Zn2NpO10P2 in C2/m, monoclinic was studied in r²SCAN+U, where its mean Bader charge (Zn) equals 1.46 e, its mean Bader charge (Np) equals 3.00 e, its mean Bader charge (P) equals 3.89 e and its mean Bader charge (O) equals -1.37 e. Within r2SCAN meta-GGA, InCu3Pd12 in P4/mmm, tetragonal is found to have a nearest neighbours (Pd–Cu) of 2.70 Å, a nearest neighbours (Pd–Pd) of 2.70 Å and a nearest neighbours (Pd–In) of 2.75 Å.